Compound; Symmetry; Functional; Result
CaCu3O13P3; P21/m; r2SCAN; "field gradient Vzz (Ca) -3.59 ×10²¹ V/m²; field gradient's asymmetry (Ca) 0.17; quadrupole coupling size (Ca) 3.54 MHz; highest NQR line (Ca) 0.756 MHz"
CSSc4; C2/m; r2SCAN; "field gradient Vzz (C) 0.24 ×10²¹ V/m²; field gradient's asymmetry (C) 0.34; field gradient Vzz (S) -0.92 ×10²¹ V/m²; field gradient's asymmetry (S) 0.56; quadrupole coupling size (S) 1.55 MHz; highest NQR line (S) 0.816 MHz"